Simulation summary

At the r2SCAN on r2SCAN+rVV10 geometries level, a surface Ta atom (bonded to H and 5 N, and to Si of the adsorbate; 0.4 Å below the adsorbate-free surface's top heavy atom) beside reacted SiH3(NiPr2) (split into C6H16NSi (on N and Ta) and H (on Ta)) on bare, distorted (100) surface of cubic TaN (adsorption density 0.65 nm⁻²) (remark: the thin slab distorts; the surface is metastable, as it has a lower form; other products may be lower) shows a ground-state Bader charge of Ta of 1.69 e and an atoms-in-molecules (AIM) charge on Ta with the core vacancy present and its charge counted of 1.12 e.
At the DFT-r2SCAN level, a substitutional Ta impurity at the Hf site (Ta(Hf)) in HfN (#225) shows a partial charge on tantalum from Bader analysis of 1.70 e, a μ(Ta) of 0.0 Bohr magnetons, a trace of the relaxation volume tensor of -2.0 Å^3 and a shortest tantalum-nitrogen distance of 2.28 Å.
At the r2SCAN on r2SCAN+rVV10 geometries level, a Ta atom (bonded to 5 N, and to 4 Mo of the surface) of intact adsorbed Ta(NMe2)5 on clean Mo(110) surface (adsorption density 0.89 nm⁻²) (remark: partly dissociated, with a bond stretched by over 18%; at best metastable, as a reacted form is lower) shows a ground-state Bader charge of Ta of 2.08 e, an atoms-in-molecules (AIM) charge on Ta with the core vacancy present and its charge counted of 1.54 e and a ΔN_Bader of the adsorbate (core-hole state minus ground state, overestimates charge transfer) of 1.22.
At the DFT-r2SCAN level, TaAl3 (#139) (TiAl3 prototype, Pearson symbol tI8) shows a Bader charge of Ta (on the site beside 12 Al) of -1.48 e and a Bader charge of Al (on the site beside 4 Ta and 8 Al) of 0.58 e.
At the r2SCAN+rVV10 level, one Ta atom on free-standing pristine monolayer 1H-MoSe2 (where it lands) shows an atoms-in-molecules (AIM) charge on Ta of 0.85 e, a μ_Ta (Hirshfeld) of 2.72 Bohr magnetons, a M_tot of 5 Bohr magnetons, a distance of closest approach between Ta and Se atoms of 2.49 Å and a distance of closest approach between Ta and Mo atoms of 3.15 Å.
At the r2SCAN on r2SCAN+rVV10 geometries level, a Ta atom (bonded to 4 N) of gaseous (tert-butylimido)tris(ethylmethylamido)tantalum (Ta(NtBu)(NEtMe)3) (molecule in isolation) shows a ground-state Bader charge of Ta of 2.41 e and an atoms-in-molecules (AIM) charge on Ta with the core vacancy present and its charge counted of 2.17 e.
At the DFT-r2SCAN level, a Ta atom (bonded to 6 N at 2.18 to 2.29 Å and 2 Ta at 2.75 to 2.80 Å; 2.0 Å into the electrode from the electrode's outer plane) in a stack of non-crystalline HfO2 confined between the (001) faces of two TaN electrodes (remark: one small model of the interface) shows a ground-state Bader charge of Ta of 1.64 e.
According to r2SCAN on r2SCAN+rVV10 geometries, a Ta atom (bonded to 5 F, and to O of the surface) of intact adsorbed TaF5 on a-SiO2 (4.1 OH/nm²) (adsorption density 0.69 nm⁻²) (remark: one small patch, and a learned potential made the glass; the surface is metastable, as it has a lower form) has a ground-state Bader charge of Ta of 3.15 e, an atoms-in-molecules (AIM) charge on Ta with the core vacancy present and its charge counted of 3.14 e and a ΔN_Bader of the adsorbate (core-hole state minus ground state, overestimates charge transfer) of 0.18.